We ran r²SCAN ΔSCF on an O atom (neighbours Ga at 1.86 Å (which has 4 O), Ga at 1.87 Å (4 O), In at 2.20 Å (6 O)) in amorphous mixed oxide of indium, gallium and zinc in the atomic proportions 2:3:1 (defect-free, quenched sample 6) (remark: not checked against measurements; a learned potential made the glass) and found that its core-level O 1s binding-energy shift (relative to its element's mean in the defect-free film) is 0.59 eV. When an O atom (bonded to 3 Hf at 2.01 to 2.17 Å; 2.5 Å from the defect's centre; 4.1 Å into the amorphous HfO2 from the interface) at an O vacancy (charge 0; 3.2 Å into the amorphous HfO2 from the interface) in a stack of amorphous HfO2 on monolayer WS2 is calculated with PBEsol ΔSCF on HSE06+D3(BJ) geometries (remark: atoms' shifts narrowly missed their lab check; one small model of the interface), the core-level O 1s binding-energy shift (relative to the same atom without the defect) is 0.06 eV, the initial-state part of the O 1s shift (relative to the same atom without the defect) is 0.24 eV and the final-state (screening) part of the O 1s shift (relative to the same atom without the defect) is -0.18 eV. When a surface O atom (bonded to 3 La, and to Al of the adsorbate; 0.3 Å below the adsorbate-free surface's top heavy atom; one of 2 alike) beside the adsorbed product of the step O-H* + O-AlMe(OiPr)* → (O)2Al(OiPr)* + CH4 (earlier: AlMe2(OiPr) monomer binds at O-H and loses Me as CH4) on hydroxylated (0001) slab of hexagonal La₂O₃ (OH coverage: 10.0 nm⁻²) (coverage 0.83 per nm²) is calculated with PBEsol ΔSCF on r²SCAN+rVV10 geometries (remark: its lab check passed, but had no case like this; one of several forms of this termination; the surface is metastable, as it has a lower form; the substrate's O line converged slowly; the product may have lower forms; a little less sure, as it converged slowly), the core-level O 1s binding-energy shift (relative to the substrate's own line) is 0.54 eV. We ran r²SCAN ΔSCF on r²SCAN+rVV10 geometries on an O atom (bonded to C, and to Si and Ti of the surface) of intact adsorbed HCHO on clean C54-TiSi₂(001) slab (coverage 0.64 per nm²) (remark: not checked against measurements; the thin slab distorts; the surface is metastable, as it has a lower form) and found that its core-level O 1s binding-energy shift (relative to O bonded to C in gaseous HCHO, after adding the adsorbate-free surface's work function) is -3.72 eV, its initial-state part of the O 1s shift (relative to O bonded to C in gaseous HCHO, after adding the adsorbate-free surface's work function) is 0.37 eV and its final-state (screening) part of the O 1s shift (relative to O bonded to C in gaseous HCHO, after adding the adsorbate-free surface's work function) is -4.09 eV. We ran PBEsol ΔSCF on r²SCAN+rVV10 geometries on an O atom (bonded to C, and to Ga of the surface) of intact adsorbed acetylacetone (enol) on adsorbate-free β-Ga₂O₃(010) (coverage 0.73 per nm²) (remark: not checked against measurements; the surface is metastable, as it has a lower form; at best metastable, as a reacted form is lower; a bond of the surface opens) and found that its core-level O 1s binding-energy shift (relative to O bonded to C in gaseous Hacac) is 0.46 eV. We ran PBEsol ΔSCF on HSE06 geometries on an O atom (bonded to 1 Si at 1.60 Å and 1 P at 1.61 Å with an angle of 146°; bonded to the added P; 2.9 Å into the amorphous SiO2 from the interface) at a Si dangling bond (backed by three O) with P in place of the Si (charge 0; 4.3 Å into the amorphous SiO2 from the interface) in a stack of SiO₂ on (110) silicon (remark: atoms' shifts narrowly missed their lab check; one small model of the interface) and found that its core-level O 1s binding-energy shift (relative to the same atom without the defect) is 0.01 eV, its initial-state part of the O 1s shift (relative to the same atom without the defect) is 0.24 eV and its final-state (screening) part of the O 1s shift (relative to the same atom without the defect) is -0.23 eV. When a hydroxyl's O at interstitial H (charge +1) in am-InGaZnO₄ is calculated with r²SCAN ΔSCF (remark: a learned potential made the glass; without the cell's charged background, about 0.2 eV higher per unit of positive charge; some sites aren't minima in HSE06; some sites include a lasting rearrangement of the glass), the core-level O 1s binding-energy shift (relative to its element's mean in the defect-free film, mean over the 12 sites where it's bonded to 1 In and 2 Zn) is 1.41 eV. When an O atom (in a molecule with no bond to the surface; bonded to H and O; accepting an H bond from O) of intact adsorbed H2O2 on hydroxyl-covered (0001) face of alpha-Al₂O₃ bearing 15.3 bridged OH groups per square nanometre (coverage 0.73 per nm²) is calculated with PBEsol ΔSCF on r²SCAN+rVV10 geometries (remark: not checked against measurements; less sure, as electrons probably drifted into a level that the hole pulls down), the core-level O 1s binding-energy shift (relative to O bonded to H and O in gaseous H2O2) is -1.92 eV. We ran HSE06 ΔSCF on an O atom (bonded to 1 Si at 1.64 Å and 1 Hf at 2.02 Å with an angle of 140°; 4.0 Å from the defect's centre; 0.8 Å into the amorphous HfO2 from the interface) at a Si dangling bond (backed by three Si) with N in place of the Si (charge 0; 1.2 Å into the Si from the interface) in a stack of HfO₂ on (001) silicon (remark: atoms' shifts narrowly missed their lab check; one small model of the interface) and found that its core-level O 1s binding-energy shift (relative to the mean line inside the amorphous HfO2 without the defect) is 0.29 eV. We ran r²SCAN ΔSCF on an O atom (neighbours Ga at 1.83 Å (which has 4 O), Ga at 1.92 Å (4 O), Zn at 1.98 Å (4 O); 2.48 Å from the defect) at an O vacancy holding one H (charge +1; as H on metal; the missing O was bonded to 3 Ga; nearest metals Ga at 1.8 Å, Ga at 2.3 Å, Ga at 3.1 Å, Zn at 3.1 Å and Ga at 3.5 Å) in non-crystalline Ga-Zn oxide of metal composition Ga:Zn = 5:1 (remark: not checked against measurements; a learned potential made the glass; without the cell's charged background, about 0.2 eV higher per unit of positive charge) and found that its core-level O 1s binding-energy shift (relative to its element's mean in the defect-free film) is 0.21 eV. When an O atom (in C4H10AlO3; bonded to O and C; accepting an H bond from O) of the adsorbed product of the step O-AlEt2* + O3 → O-AlEt(CH2CH2-OOOH)* (earlier: AlEt3 monomer binds at O-H and loses Et as C2H6) on OH-terminated α-cristobalite SiO₂(101) bearing 4.9 single Si–OH groups per square nanometer (coverage 0.61 per nm²) is calculated with r²SCAN ΔSCF on r²SCAN+rVV10 geometries (remark: not checked against measurements; the product may have lower forms; less sure, as electrons probably drifted into a level that the hole pulls down), the core-level O 1s binding-energy shift (relative to O bonded to O in gaseous O3) is -2.94 eV and the final-state (screening) part of the O 1s shift (relative to O bonded to O in gaseous O3) is -1.79 eV. When an O atom (bonded to 2 Si at 1.62 Å with an angle of 138°; 2.2 Å from the defect's centre; 1.8 Å into the amorphous SiO2 from the interface) at a Si dangling bond (backed by two O and one Si) with added Cl (charge 0; 1.8 Å into the amorphous SiO2 from the interface) in a stack of film of SiO₂ on (110) Si₀.₇₅Ge₀.₂₅ fully strained to Si is calculated with r²SCAN ΔSCF on HSE06 geometries (remark: atoms' shifts narrowly missed their lab check; one small model of the interface), the core-level O 1s binding-energy shift (relative to the mean line inside the amorphous SiO2 without the defect) is -0.44 eV. We ran HSE06 ΔSCF on r²SCAN geometries on a nearest-neighbor Hf_Y–Hf_Y pair in cubic yttrium oxide in Ia3̄, #206 (charge 0, on the Y site with 6 O at 2.25 to 2.33 Å, atom: O with 1 Hf at 2.02 Å and 2 Y at 2.24 to 2.30 Å, 2.0 Å from the defect) (remark: such values missed their lab check) and found that its core-level O 1s binding-energy shift (relative to the perfect crystal) is -0.18 eV. When an O atom (bonded to 2 Al at 1.68 to 1.72 Å with an angle of 116°; 0.0 Å from the defect's centre; 1.5 Å into the amorphous Al2O3 from the interface) at an O dangling bond (backed by two Al) (charge -1; 1.5 Å into the amorphous Al2O3 from the interface) in a stack of Al₂O₃ (amorphous) on WSe₂ (monolayer) is calculated with r²SCAN ΔSCF on HSE06+D3(BJ) geometries (remark: atoms' shifts narrowly missed their lab check; one small model of the interface), the core-level O 1s binding-energy shift (relative to the mean line inside the amorphous Al2O3 without the defect) is -1.90 eV. We ran r²SCAN ΔSCF on an O atom (neighbours Zn at 1.98 Å (which has 5 O), Zn at 2.03 Å (4 O), In at 2.18 Å (6 O), In at 2.25 Å (6 O)) in amorphous mixed oxide of indium, gallium and zinc in the atomic proportions 5:1:6 (defect-free, quenched sample 7) (remark: not checked against measurements; a learned potential made the glass) and found that its core-level O 1s binding-energy shift (relative to its element's mean in the defect-free film) is -0.05 eV. We ran HSE06 ΔSCF on an O atom (bonded to 1 H at 0.99 Å, 1 Al at 1.94 Å and 1 In at 2.27 Å; bonded to the added H; 0.6 Å into the amorphous In3GaZn2O8 from the interface) at an In vacancy with added H (charge 0; 1.7 Å into the amorphous In3GaZn2O8 from the interface) in a stack of a-Al₂O₃ on a-In₃GaZn₂O₈ (remark: atoms' shifts narrowly missed their lab check; one small model of the interface) and found that its core-level O 1s binding-energy shift (relative to the mean line inside the amorphous In3GaZn2O8 without the defect) is 0.95 eV.